First-principles data

Crystal, System, Functional, Remark, Oxygen-17 quadrupolar coupling C_Q [MHz]
a-InGaZnO4 cooled at a rate of 270 × 10¹² K/s, "O atom (bonded to 2 In, 1 Ga and 1 Zn at 1.88 to 2.21 Å), sample 8, generated by quenching, no defect introduced", HSE06 on r2SCAN geometries, such values missed their lab check; a learned potential made the glass, -3.44